Simulation summary

## BaPPt in P213, #198, cell and coordinates from the r²SCAN meta-GGA
LAK + Boltzmann transport with a constant mean free path results
remark: not checked against measurements
orbital MR (B ⊥ I, Bλ = 100 T nm, three-axis average): 2.3 %
orbital MR (B ⊥ I, Bλ = 1000 T nm, three-axis average): 130 %
longitudinal orbital MR ratio [ρ(B) − ρ(0)]/ρ(0) at Bℓ = 100 T nm, three-axis mean: 0.55 %
longitudinal orbital MR ratio [ρ(B) − ρ(0)]/ρ(0) at Bℓ = 1000 T nm, three-axis mean: 7.1 %

## the aqueous oxidation of the Ge-Ge bond of GeH2(GeH3)-GeH3 (a cluster model of germanium) by H2O2 with HF, 3 further explicit waters, etchant at 1 mol/L, its parts already together, one-step oxidation
B3LYP-D4/C-PCM results
remark: this method missed its lab check; B3LYP-D4 and ωB97M-V disagree, so the saddle may be misplaced; ωB97M-V's barriers for Ge and SiGe are far above those from measured etch rates
Gibbs free energy rise ΔG (25 °C, between the two barrier-defining points of ωB97M-V): 137.2 kJ mol⁻¹